Compound	Space group	System	Method	Remark	Result
TaS2H	R3m, no. 160	nanosheet, 4-layer slab	rev-vdW-DF2	-	energy of cleavage 0.36 J m⁻²
FeCo2Ni intermetallic	P3m1, no. 156	zinc on the cobalt site (site 2 of 6), dopant: Zn, 16.7%	HSE12	-	electronic density of states near the Fermi level (within about 0.4 eV) 0.287 states/eV per atom; spin polarisation of the electronic states near the Fermi level -29.40 %; net spin magnetic moment per cell 23.21 μB; max. atomic spin moment m_s 3.406 μB
TiSnS4 (titanium tin sulfide)	P-3m1, no. 164	aluminum on the titanium site, dopant: Al, 12.5%	r2SCAN+D3(BJ)-ATM	doubtful	net spin magnetic moment per cell 1 μB
Pt4In	Imma	(001) surface, 6.9 Å film	r2SCAN	-	average nearest-neighbour interatomic distance 2.662 angstrom; distance between the top and bottom atomic planes of the slab 5.209 angstrom; minimum atomic pair distance r_min 2.605 angstrom
Ag12AlSn3 intermetallic	P4/mmm, no. 123	gold on the silver site (site 1 of 5), dopant: Au, 4.17%	v2-sregTM	-	electronic density of states near the Fermi level (within about 0.4 eV) 0.301 states/eV per atom
Mg2HgZnS4 (magnesium mercury zinc sulfide)	P3m1, no. 156	(11-20) facet, 6.0 Å thin film	PBEsol	-	ionization potential (IP) 6.00 eV
GeO2	Ima2	neutral O vacancy (site 2 of 3), 36-atom cell, Ge-rich	LDA	doubtful: it includes the strain energy of another functional's geometry	E_form 0.80 eV
hexagonal Ti3Sn	-	manganese on the tin site, dopant: Mn, 16.7%	r2SCAN	-	spin polarisation of the electronic states near the Fermi level -0.61 %; net spin magnetic moment per cell 3.514 μB; max. atomic spin moment m_s 3.869 μB
Ba2IrNiZn6	R-3m	-	MACE-MPA-0 (machine-learned potential)	-	frequency of the lowest Γ-point optical mode (negative values denote imaginary frequencies) 37.67 cm-1
TaNbSe8 (tantalum niobium selenide)	P422, no. 89	(100) facet, 11.8 Å thin film	MACE-MPA-0 (machine-learned potential)	-	surface energy γ 0.06 J m⁻²
CaPSe3(110) surface	P21/c, no. 14	9.0 Å thin film	HSE06	-	computed energy band gap 0.96 eV
Ir4Rh5Ni intermetallic	P4/mmm, no. 123	(110) facet, 3.8 Å thin film	PBEsol	-	electronic density of states near the Fermi level (within about 0.2 eV) 2.019 states/eV per atom; spin polarisation of the electronic states near the Fermi level -1.69 %; max. atomic spin moment m_s 0.159 μB